Computed values

Within HSE06 on r2SCAN geometries, an O atom (bonded to 2 In and 1 Zn; to 2 In and 2 Zn without the defect; 3.95 Å from the defect) at interstitial H (charge -1; as a hydroxyl; nearest metals In at 2.6 Å, In at 2.7 Å, In at 2.7 Å, Zn at 2.9 Å and Zn at 3.1 Å) in a-In-Zn-O (cation ratio In:Zn = 1:1) (remark: such values missed their lab check; a learned potential made the glass; metals trap two of the electrons, and in HSE06 such forms are almost never as stable as charge +1; includes a lasting rearrangement of the glass) is found to have a ¹⁷O NMR quadrupolar coupling parameter C_Q of 2.62 MHz.
the Au_4 cluster on a 1T-HfS2 monolayer (lowest-energy geometry found, no chemical reaction with the support) was studied in r2SCAN+rVV10 (remark: this method missed its lab check; rests on an intact structure that is metastable against reacting with the surface), where its binding energy per atom relative to isolated adatoms (positive = bound) equals 1.09 eV and its E_detach (one atom to an isolated adatom) equals 1.36 eV.